First-principles data

Pd<sub>2</sub>Sc<sub>2</sub>La (No. 139) was studied in DFT (r2SCAN), where its absorption of a small sphere in water (400 to 700 nm) equals 25 μm²/μm³ and its absorption of a small sphere in water (700 to 1350 nm) equals 6.0 μm²/μm³.
TaNb(PO4)3 (R3c) was studied in DFT (r2SCAN), where its nearest neighbours (P–O) equals 1.51 Å, its nearest neighbours (Ta–O) equals 1.95 Å and its nearest neighbours (Nb–O) equals 2.02 Å.
Within DFT (r2SCAN), RhCu<sub>2</sub>K<sub>3</sub>Cl<sub>9</sub> (No. 164) is found to have a nearest neighbours (Cu–Cl) of 2.36 Å, a nearest neighbours (Rh–Cl) of 2.38 Å and a nearest neighbours (K–Cl) of 3.42 Å.
Pt<sub>4</sub>RhNb (No. 65) was studied in DFT (r2SCAN), where its sizes of spin moments (with spin-orbit coupling, Rh) equals 0.01 μB and its net spin moment (with spin-orbit coupling) equals 0.02 μB per formula unit.
Ca2Pt3Si5 (Ibam) was studied in DFT (r2SCAN), where its permittivity at 633 nm (ε1) equals -2.0 and its permittivity at 633 nm (ε2) equals 13.
Laves phase Bi<sub>2</sub>K was studied in r2SCAN+rVV10, where its states at the Fermi level per eV per atom of its element (Bi 6s) equals 0.030 and its states at the Fermi level per eV per atom of its element (Bi 6p) equals 0.51.
Within DFT (r2SCAN), Ca4In3Si (Pmm2) is found to have a states at the Fermi level per eV per atom of its element (Ca 3d) of 0.35, a states at the Fermi level per eV per atom of its element (In 5s) of 0.023, a states at the Fermi level per eV per atom of its element (In 5p) of 0.66 and a states at the Fermi level per eV per atom of its element (Si 3p) of 0.29.
Cu<sub>4</sub>Pt<sub>2</sub>Ni (No. 1) was studied in DFT (r2SCAN), where its nearest neighbours (Cu–Cu) equals 2.50 Å, its nearest neighbours (Ni–Pt) equals 2.53 Å and its nearest neighbours (Pt–Cu) equals 2.54 Å.
Within DFT (r2SCAN), CaIr2Zn9 (I41/amd) is found to have a colour CIELAB (L*) of 81, a colour CIELAB (a*) of 2, a colour CIELAB (b*) of 0.00 and a colour CIELAB (C*) of 2.
Within r2SCAN+rVV10, Na4SnTe4 (P212121) is found to have an energy above hull of 0.0 meV/atom, a cohesive energy of 2.85 eV/atom, a density of 4.21 g/cm³ and a formation energy with spin-orbit coupling of -0.840 eV/atom. Experiment gives Na4SnTe4 (P212121) a density of 4.15 g/cm³ (orthorhombic, direct density measurement).
Within r2SCAN+rVV10, Ca<sub>2</sub>P (No. 139) is found to have a volume of 25.4 Å³ per atom.
Within r2SCAN+U, NbRhCoO<sub>6</sub> (No. 102) is found to have a mean Bader charge (Co) of 1.59 e, a mean Bader charge (Rh) of 1.67 e, a mean Bader charge (Nb) of 2.87 e and a mean Bader charge (O) of -1.02 e.